First-principles data

Compound; Space group; Case; Functional; Remark; Result
AgLaMo2O8; I-4, tetragonal; +3% biaxial strain in the (001) plane, other dimensions held; r2SCAN+rVV10; -; "E(ε) − E(0) 14.53 meV atom⁻¹; direction-averaged in-plane stress σ_ip (positive for tension) 5.173 GPa"
Br2ClNbO; C2, monoclinic; -2.4% uniaxial strain along [100], other dimensions held; r2SCAN+D3(BJ); -; "E(ε) − E(0) 1.166 meV atom⁻¹; uniaxial stress (tension positive) -0.649 GPa"
MgPb2SnTe4; R3m, rhombohedral; +1% biaxial strain in the (11-20) plane; DFT (r2SCAN); -; "E(ε) − E(0) 1.276 meV atom⁻¹; direction-averaged in-plane stress σ_ip (positive for tension) 0.565 GPa"
In2Te; C2/m, monoclinic; -4.5% biaxial strain in the (001) plane; hybrid DFT (HSE06); doubtful; "E(ε) − E(0) 18.07 meV atom⁻¹; direction-averaged in-plane stress σ_ip (positive for tension) -0.133 GPa"